Within BLYP, Ni2CoIrSc4 in R-3m, No. 166 is found to have an average DOS within approximately ±0.2 eV of the Fermi level of 0.619 states/eV per atom.
An isolated sheet of ZrS2Br2 in C2/m, No. 12 (3L) was studied in rVV10, where its ionization potential equals 6.2 eV.
Within MACE-MPA-0 (machine-learned potential), V2FeNiSn2 in I-42d is found to have a single-crystal elastic constant C44 of 23.17 GPa, a Poisson's ratio (Hill) of 0.375, a longitudinal sound velocity vl (polycrystalline) of 4.771 km/s, a S-wave velocity of the polycrystalline material of 2.133 km/s and a Debye characteristic temperature from elastic data of 280.1 K.
Within DFT-HSE06, a neutral Ti-on-Rh antisite defect (site 1 of 2) in Al2CuRh2FeTi2 in P-4m2, No. 115 (32-atom cell, μi = μi(pure element)) (remark: doubtful: it includes the strain energy of another functional's geometry) is found to have an energy of formation of 2.7 eV.
Within DFT (LDA), the (001) surface of IrRh8 in I4/mmm (7.6 Å film) is found to have an electron work function of 5.3 eV.
Within DFT-r2SCAN, a neutral Se monovacancy in Sr3SeTe2 in P-3m1, No. 164 (24-atom host supercell) is found to have a calculated widest band gap in the vicinity of the Fermi level of 1.470 eV and a calculated E_LUMO − E_HOMO of 0.444 eV.
an Ag5MgSr(100) slab in I-4m2, No. 119 (7.2 Å thick) was studied in MS-B86bl, where its electron work function equals 3.8 eV.
A neutral Fe vacancy in RuFeIr4 in Pmmm (36-atom cell) was studied in DFT-r2SCAN, where its average DOS within approximately ±0.4 eV of the Fermi level equals 0.963 states/eV per atom, its spin polarisation near the Fermi level equals -2.62 %, its net μ_spin per cell equals 13.93 μB and its highest spin magnetic moment among all atomic sites equals 3.132 μB.
Within TM, a ZrYN2(110) slab in P4/mmm, No. 123 (4.7 Å thick) is found to have an average DOS within approximately ±0.2 eV of the Fermi level of 0.473 states/eV per atom.
Within SevenNet-l3i5 (machine-learned potential), Sc2Te3 in R-3, No. 148 is found to have a G_VRH of 17.17 GPa, a VRH Young's modulus of 43.10 GPa, a single-crystal elastic constant C11 of 53.00 GPa, a single-crystal elastic constant C12 of 19.51 GPa, a single-crystal elastic constant C13 of 18.36 GPa and a single-crystal elastic constant C33 of 46.15 GPa.
A neutral Ir vacancy (4-fold site) in Ca2RhIr3Sn4 in P-4m2 (30-atom cell) was studied in SG4, where its average DOS within approximately ±0.4 eV of the Fermi level equals 0.519 states/eV per atom.
Within DFT-PBEsol, the (100) surface of Ir2Sn3 in C2/c (9.9 Å film) is found to have an E_surf of 1.1 J/m².